Computed values

crystal & symmetry & method & N(E$_{F}$) with SOC [per eV per atom] & atomization energy per atom with SOC [eV/atom] \\
\hline
FeW$_{5}$Nb$_{6}$ & No. 71 & DFT (r2SCAN) & 0.53 & 6.71 \\